{"compound": "Ba-doped antipolar orthorhombic Pbca Hf0.5Zr0.5O2 with 3.12% Ba on the cation sites and 1.56% charge-compensating O vacancies on the O sites", "system": "film constrained in plane to the (111) net of the polar phase, biaxially strained by -1%, own lowest-energy orientation, alloy modeled by one Zr16Hf15BaO63 SQS", "method": "DFT-LDA", "remark": "not checked against measurements", "total energy difference with respect to the Pca2_1 ferroelectric film [meV per formula unit]": -20.9}
{"compound": "hexagonal MoC", "space_group": "P-6m2", "system": "silicon substituting for molybdenum (SiMo), chemical potentials bounded by the elemental phases or spontaneous vacancy formation, competing compounds not considered", "method": "optB86b-vdW on r2SCAN geometries", "remark": "not checked against measurements", "defect formation energy of dissolved Si, Mo-rich chemical potentials, bulk Si reference [eV]": 4.01, "defect formation energy of dissolved Si, C-rich chemical potentials, bulk Si reference [eV]": 3.56}
{"compound": "freestanding rutile-type GeO2 (P42/mnm) nanosheet with (110) faces and a thickness of 4 cation layers", "system": "2 by 1 cell, top and bottom faces each with 1 × (peroxidic O added) per 36 Å² cell", "method": "r2SCAN+rVV10", "remark": "not checked against measurements", "mean effective coordination number CN_eff for cation plane 1 from the top surface and its counterpart from the bottom surface": 5.6, "mean effective coordination number CN_eff for cation plane 2 from the top surface and its counterpart from the bottom surface": 6.0}
{"compound": "3-atom manganese nucleus on clean θ-TaN(0001) (Ta-terminated)", "system": "most stable flat-lying geometry", "method": "DFT (PBEsol)", "shortest Mn-Mn internuclear distance in the cluster [Å]": 2.63, "shortest interatomic distance to Ta in the surface [Å]": 2.60, "Bader net charge on the supported cluster (positive = electron-deficient) [e]": -0.41, "net Hirshfeld spin moment of the cluster [μB]": 10.5, "adhesion energy from a single-point free-cluster reference at the supported geometry (positive if bound) [eV]": 9.62}